Simulation summary

compound  symmetry  case  theory  remark  result
SnHg$_2$ZnTe$_4$  No. 160  -  HSE  -  mean atomic volume 36.2 A^3/atom
Co$_4$Cu$_5$  No. 139  -  DFT-LDA  -  density of states within about 0.2 eV of the Fermi energy 0.902 states/eV per atom; near-E$_F$ spin polarization -62.33 %; largest local magnetic moment (spin contribution) 1.472 μB
TaWNb$_2$C$_4$  No. 25  in the TaWMo$_2$C$_4$ lattice  HSE12s+SOC  -  density of states within about 0.2 eV of the Fermi energy 0.467 states/eV per atom
La$_2$Pt$_4$ZnAg$_3$  No. 21  -1% (100) biaxial strain  HSE  -  calculated band gap 0.00 eV
Ba$_2$AuO$_2$F  No. 166  -  r²SCAN  -  mean atomic volume 22.2 A^3/atom
K3NaS4O10  Pm  -  GGA-PBEsol  doubtful: the cell and its end members may not have kept one structure  ΔE$_{mix}$ vs. P21/m K$_2$S$_2$O$_5$ and P21/m Na$_2$S$_2$O$_5$ 4.578 meV atom⁻¹
Cs$_2$PtF$_2$Br$_2$  No. 25  -  GGA-PBEsol  -  formation energy from the elements -1.68 eV per atom
TiIr$_2$Ga  No. 225  in the MnIr$_2$Ga lattice  HSE  -  density of states within about 0.2 eV of the Fermi energy 0.846 states/eV per atom; Fermi-surface average of v$_F$ 2.545 10⁵ m/s
Au$_2$AgZn  No. 6  -  PET-OMAD-S (machine-learned potential)  -  formation energy from the elements -0.10 eV per atom
AgAcPH  No. 129  shear strain of +3.6% between the [100] and [001] directions  r²SCAN  -  energy difference ΔE with respect to the unstrained lattice 4.219 meV atom⁻¹; σ$_{shear}$ 1.966 GPa
Cd$_5$AuAg$_2$  No. 71  -  MACE-MPA-0 (machine-learned potential)  doubtful: it relaxed to a cell whose proportions differ from the given one's by over 8%  bulk modulus B$_0$ 66 GPa
Ba$_2$PtH$_4$  No. 139  in the Sr$_2$PtH$_4$ lattice  B3PW91  -  calculated band gap 2.93 eV